Calculated properties

* Ag2AlTeSe4 in P1: DFT-PBEsol electronic density of states near the Fermi level (within about 0.4 eV) 0.327 states/eV per atom
* tetragonal AlGa2CuSr in I-4m2, Si_{Ga}, 1 in 10: HSEsol electronic density of states near the Fermi level (within about 0.4 eV) 0.275 states/eV per atom
* Ti2Se3 in P21/m, neutral Se vacancy (3-fold site), 30-atom cell: mBEEF electronic density of states near the Fermi level (within about 0.4 eV) 0.783 states/eV per atom
* cubic Pd12W in Im-3, C_{i}^0, 26-atom cell: DFT-HSE06 electronic density of states near the Fermi level (within about 0.4 eV) 0.518 states/eV per atom